Computed values

TiSi2 (space group Fddd), added S atom, having taken the site of one Si, which it pushed off, with a the shortest axis and c the longest / DFT (r2SCAN) / distance from the S defect atom to the nearest Si site of the perfect lattice 0.05 Å